Simulation summary

1. an interstitial N2 molecule in amorphous In-Ga-Zn oxide (In:Ga:Zn = 2:1:2), mean over sites beside voids: HISS (remark: a learned potential made the glass; not checked against measurements; a lower hop is often missed; one hop doesn't show how mobile it is) lowest single-jump migration energy E_m of N2 (charge 0) 1.40 eV
2. GaAs (gallium arsenide) (space group F-43m), As vacancy at the As core of the vacancy-type Frank partial dislocation, b = 1/3⟨111⟩, ξ = ⟨110⟩, SF plane (111), best core geometry from the search, supercell length 16.0 Å per defect along the line: HSE06 on r2SCAN geometries (remark: not checked against measurements) equilibrium charge state q at the dislocation core for E_F = E_VBM + E_g/2 1 e, thermodynamically stable defect charge state in bulk, midgap Fermi level 1 e, bulk defect level (+3/+1) above E_v 0.08 eV, bulk defect level (+1/-1) above E_v 0.80 eV, bulk defect level (-1/-3) above E_v 1.13 eV
3. dissociation of adsorbed MoO2F2 into adsorbed MoOF2 and O on CO-precovered Mo(110) (10.7 CO per nm²), in-plane cell area 1.12 nm²: rev-vdW-DF2 (remark: the layer rearranges into a higher form than its reference, and a lower one may exist) Mo-O separation at the saddle point for the dissociating bond 2.56 angstrom, imaginary frequency of the transition state (magnitude, rigid slab) 69 1/cm, net atomic Bader charges summed over the adsorbate in the transition state -1.04 e, ZPE(TS) − ZPE(reactant state) 0.00 eV
4. TaC (tantalum carbide) (space group Fm-3m), substrate-free layer, 0.64 nm thick, parallel to the (111) plane, 5 atomic layers thick, Ta-terminated top and bottom, current in the [10-1] direction at 300 K: DFT-r2SCAN (remark: not checked against measurements) G_ball/W (ΔE_F = -0.2 eV) 8.18 G₀/nm, G_ball/W (ΔE_F = -0.1 eV) 7.01 G₀/nm, G_ball/W (ΔE_F = +0.1 eV) 5.96 G₀/nm, G_ball/W (ΔE_F = +0.2 eV) 5.80 G₀/nm
5. hexagonal La2O3 (space group P-3m1), vanadium atom occupying a La lattice site, M_tot = 3 μ_B at q = -1, M_tot = 4 μ_B at q = -2, metastable state at q = -1: DD-r2SCAN (remark: it has rearranged away from the named sites) configuration coordinate displacement ΔQ for the -1/-2 transition 2.94 amu^½ Å, ΔR_max between charge states -1 and -2 0.27 angstrom
6. intermetallic Al3Hf (space group I4/mmm), substrate-free layer, 1.99 nm thick, parallel to the (001) plane, tI8 D0₂₂ lattice, 9 layers thick, both surfaces Al-terminated: RPBE on rescaled r2SCAN geometries (remark: this method missed its lab check on elements' work functions) electron work function 4.20 eV
7. reaction Ir(CH2CHCHCH2)(Cp)* → Ir(CH2CHCHCH2)* + (Cp)* on Ir(111) precovered with 5.6 NH per nm², in-plane cell area 1.61 nm²: rev-vdW-DF2 (remark: the layer has a lower arrangement that the search missed; counts from the reactant's rearranged layer; the top may be too high, as its layer is in a higher form than the reactant's; the search may have missed a lower arrangement of the layer; DFT didn't follow the whole path) Ir-C separation at the saddle point for the dissociating bond 2.24 angstrom, imaginary frequency of the transition state (magnitude, rigid slab) 34 1/cm, net atomic Bader charges summed over the adsorbate in the transition state -0.04 e, ZPE(TS) − ZPE(reactant state) -0.04 eV
8. Si3H8 on Si-terminated CoSi2(111) with a preadsorbed CO density of 3.6 × 10¹⁴ cm⁻², in-plane cell area 1.12 nm²: rev-vdW-DF2 largest Si-H bond length inside the adsorbate 1.50 angstrom, longest Si–Si bond in the adsorbed species 2.36 angstrom
9. a single S adatom on bare TiN(111), ending in Ti: transition-state theory on RPBE with rev-vdW-DF2's prefactor (remark: the same calculation in r2SCAN+rVV10 missed its lab check on barriers; the program warned about an electronic state; the slab's magnetism may be an artefact) per-path rate constant for hopping in the lowest-barrier direction at 25 °C 3.8e+09 s⁻¹, per-path rate constant for hopping in the lowest-barrier direction at 100 °C 1.4e+10 s⁻¹, per-path rate constant for hopping in the lowest-barrier direction at 250 °C 5.9e+10 s⁻¹
10. an O vacancy with added H near the interface of amorphous Al2O3 on amorphous In3GaZn2O8, 5.2 Å into the amorphous Al2O3 from interface 1: DFT-HSE06 (remark: one site in one model; the defect moves or rebonds away from this site; a lower state of another sort isn't counted; a lower structure may be missing; the passivant doesn't stay bonded at the defect; binding against interstitial H probably comes from the glass's unlike sites, not an attraction; includes a wider rearrangement of the stack; not checked against measurements) E_B, positive when bound, relative to interstitial H 5.8 Å deep in amorphous Al2O3, E_F at the centre of the amorphous In3GaZn2O8 gap 0.57 eV
11. SiCH3 adsorbed on Si-terminated Mo5Si3(110): rev-vdW-DF2 shortest interfacial Si–Mo bond, adsorbate Si to surface Mo 2.43 angstrom, shortest silicon-silicon bond from adsorbate to surface 2.55 angstrom, intramolecular C–H bond length of the adsorbed species 1.10 angstrom, intramolecular C–Si bond length of the adsorbed species 1.88 angstrom
12. ε-TaN(10-11) surface reaction Ta(CH3)3(NH)Cl2(ad) + H(ad) → Ta(CH3)2(NH)Cl2(ad) + CH4(ad) (N termination): harmonic transition-state theory on optB88-vdW//rev-vdW-DF2 (remark: the same calculation in rev-vdW-DF2 missed its lab check on barriers; the path may rise further; a lower path, on which other bonds change too, may exist; only an estimate, as no saddle converged) log10 of the forward rate constant in s⁻¹ at 200 °C, per site at unit coverages -4.6, log10 of the forward rate constant in s⁻¹ at 300 °C, per site at unit coverages -1.3, log10 of the forward rate constant in s⁻¹ at 400 °C, per site at unit coverages 1.0, log10 of the reverse rate constant in s⁻¹ at 300 °C, per site at unit coverages -10.4
13. a Si vacancy near the interface of SiO2 on the polar faces of 4H-SiC (model 4), 1.3 Å into the 4H-SiC from interface 2, the C face, (000-1), of 4H-SiC against SiO2, at a site bonded to 4 C: TASK (remark: one site in one model; the defect moves or rebonds away from this site; includes a wider rearrangement of the stack; not converged with the cell's size; the same calculation in HSE06 missed its lab check) defect level (+2/+1) above E_V of 4H-SiC 0.97 eV, defect level (+1/-1) above E_V of 4H-SiC 2.30 eV
14. formation of B(NH2)3 and B(OH)(NH2)2 from B(NH2)2(NHB(NH2)2) and H2O in aqueous solution, pure water as a continuum only, non-dissociated solutes at 1 mol/L: r2SCAN-D4/SMD//B3LYP-D4 (remark: checked against only a few measurements) ΔG of reaction (25 °C) -47.7 kJ mol⁻¹
15. amorphous indium gallium oxide with an atomic In:Ga ratio of 2:1, O atom (bonded to 4 In; to 4 In and 1 Ga without the defect; 3.95 Å from the defect) at interstitial H (charge -1; as a hydroxyl; nearest metals In at 2.4 Å, In at 2.5 Å, In at 2.5 Å, In at 2.6 Å and Ga at 3.0 Å): DFT-r2SCAN (remark: such values missed their lab check; a learned potential made the glass; metals trap two of the electrons, and in HSE06 such forms are almost never as stable as charge +1; includes a lasting rearrangement of the glass; the sign means little, as η is near 1) ¹⁷O quadrupolar coupling constant C_Q -1.35 MHz, η (EFG) 0.91
16. Ru (space group P63/mmc), Be migration by the vacancy mechanism, on Ru's site, paired with a vacancy of Ru: optB86b-vdW on r2SCAN geometries (remark: the same calculation in r2SCAN missed its lab check on differences between solutes) E_a for diffusion, equilibrium c_v 4.33 eV, diffusion activation energy at constant vacancy concentration 1.40 eV